aqueous [Si(C6H4NO2)(OH)3], trigonal bipyramidal, singlet, ligand bound by 1 carboxyl O and 1 ring N; ligand, in any protonation state: picolinate | B3LYP-D4/C-PCM with no outer waters | bond length from Si to the ligand's carboxyl O 1.747 Å | bond length from Si to the ligand's ring N 2.013 Å | shortest bond length from Si to hydroxide 1.658 Å | longest bond length from Si to hydroxide 1.694 Å